According to transition-state theory on ωB97M-V//r2SCAN+rVV10, dimethylbis(methylcyclopentadienyl)hafnium adsorbed on amorphous TiO2 with 4.1 OH per nm² (1.46 nm² cell, gas at 10 Pa) (remark: not checked against measurements; one patch of a glass that a learned potential made) has a log10(θ) at adsorption-desorption equilibrium for the intact molecule, 250 °C, reactions ignored of -2.7.
At the PBE0-D3(BJ)/SMD//B3LYP-D4 level, the aqueous cleavage of the Si-O bond of SiH-O at a corner of the cage Si4O6, whose other corners bear H (a cluster model of hydrogen silsesquioxane) by OH⁻ (3 further explicit waters, etchant at 1 mol/L, associative path) (remark: this method missed its lab check) shows a Gibbs free energy of the reactant complex relative to the separated reactants at 25 °C of 37.3 kJ mol⁻¹, a ΔG of the first intermediate (adduct) vs. separated reactants at 25 °C of 29.5 kJ mol⁻¹, a Gibbs free energy change from the separated reactants to the second intermediate, an adduct, at 25 °C of -27.1 kJ mol⁻¹, a ΔG‡ for Si-O bond cleavage via TS3 measured from the separated reactants at 25 °C of -20.0 kJ mol⁻¹ and a G_rel of the product complex (25 °C, reference: infinitely separated reactants) of -94.6 kJ mol⁻¹.